Computed values

Task: estimate the r2SCAN+D4 result for rhombohedral CdSeTe₄Zn₄ (space group R3m) (under biaxial strain of +2.4% in the (101̄0) plane, other dimensions fixed).
Answer: calculated Eg (direct) 0.676 eV